First-principles data

a single Zn adatom on Si(111), with one CH3 on each top Si atom, unreacted with the surface; PBEsol (remark: the same calculation in r2SCAN+rVV10 missed its lab check); energy required to remove the adatom from the surface to vacuum as a free atom 0.04 eV
manganese adatom on molybdenum (110), without surface reaction; PBEsol (remark: the same calculation in r2SCAN+rVV10 missed its lab check); energy required to remove the adatom from the surface to vacuum as a free atom 3.70 eV